DFT results

PET-OMat-S (machine-learned potential) run on monoclinic Fe2Ni2Tl2Te3S (space group C2, No. 5) (remark: not the ground state) finished: bulk modulus = 33 GPa
PET-MAD-S 1.6 (machine-learned potential) run on AlGa5As6 (space group P31m) finished: bulk modulus = 66 GPa
MACE-MPA-0 (machine-learned potential) run on hexagonal MoSiC2 (space group P63mc, No. 186) finished: bulk modulus = 167 GPa
MACE-MPA-0 (machine-learned potential) run on triclinic In4AsPO10 (space group P1, No. 1) finished: bulk modulus = 85 GPa